According to r²SCAN+rVV10//rev-vdW-DF2, N2 adsorbed on the (110) face of molybdenum already covered with 2.3 cyclopentadienyl ligands per square nanometer (simulation cell of 1.75 nm² in the surface plane) (remark: the same calculation in rev-vdW-DF2 missed its lab check on clean surfaces) has an adsorption energy (negative if bound) of -1.85 eV.
At the RPBE-D3//r²SCAN+rVV10 level, OH on F/H-terminated GaN(10-10) (one F atop every surface Ga, one H atop every surface N) (molecularly adsorbed at 1.01 per nm²) (remark: not checked against measurements; a bond of the surface opens) shows an adsorption energy (negative if bound) of -0.46 eV.
At the r²SCAN+rVV10//rev-vdW-DF2 level, HI adsorbed on a Ru(0001) slab already carrying 3.1 Me-amd per nm² (1.59 nm² cell, Me-amd: N,N'-dimethylacetamidinate) (remark: the same calculation in rev-vdW-DF2 missed its lab check on clean surfaces) shows an adsorption energy (negative if bound) of -0.36 eV.
At the r²SCAN+rVV10 level, SiMe3(NMe2) adsorbed on Si(111), with one OH on each top Si atom (molecularly adsorbed at 0.87 per nm²) (remark: not checked against measurements; an idealized termination) shows an adsorption energy (negative if bound) of -0.75 eV.
According to optB88-vdW//rev-vdW-DF2, cyclic CH(CH3)CH2CH2CH2CH2 adsorbed on the Ir(100) surface (remark: the same calculation in rev-vdW-DF2 missed its lab check) has an adsorption energy (negative if bound) of -0.92 eV and a formation energy (against CH4(g) and H2(g)) of 3.11 eV.